First-principles data

At the PET-MAD-S 1.6 (machine-learned potential) level, YScCu2 (space group P4/mmm) shows a mean atomic volume of 18.8 Å^3/atom. At the PET-MAD-S 1.6 (machine-learned potential) level, ZnPd2MgBa (space group I-4m2, No. 119) (remark: without LO-TO splitting) shows a maximum zone-center phonon frequency (no LO-TO splitting) of 262 cm-1. At the MACE-MPA-0 (machine-learned potential) level, CoGeSi (space group F-43m, No. 216) shows a polycrystalline longitudinal sound velocity of 5.954 km s⁻¹, a transverse sound velocity vt of the polycrystalline aggregate of 2.782 km s⁻¹ and a θD from the mean sound velocity of 386.7 K. According to PBEsol, indium antimonide-IV (space group Cmcm, No. 63) (uniaxial strain ε = +2.4% along [001]) has a calculated Eg of 0.00 eV. In experiments on unstrained InSb (sphalerite, F-43m), the band gap is 0.17 eV (300 K, direct). At the GW (G0W0@HSE06) level, MgHg2Te3 (space group Imm2) shows a calculated Eg^dir of 1.221 eV. According to MACE-MPA-0 (machine-learned potential), Lu2Si2Se7 (space group C2/m, No. 12) has a formation enthalpy of -0.87 eV atom⁻¹. At the LDA level, V3GaO8 (space group Cm) (-3.6% uniaxial strain along [010]) shows a max. atomic spin moment ms of 1.391 μ_B. At the PET-MAD-S 1.6 (machine-learned potential) level, dimolybdenum boride (space group P-31m, No. 162) shows a Voigt–Reuss–Hill shear modulus of 140.1 GPa, an E_VRH of 354.2 GPa, a single-crystal elastic constant C11 of 385.0 GPa, a single-crystal elastic constant C12 of 147.8 GPa, a single-crystal elastic constant C13 of 188.1 GPa and a single-crystal elastic constant C33 of 457.2 GPa.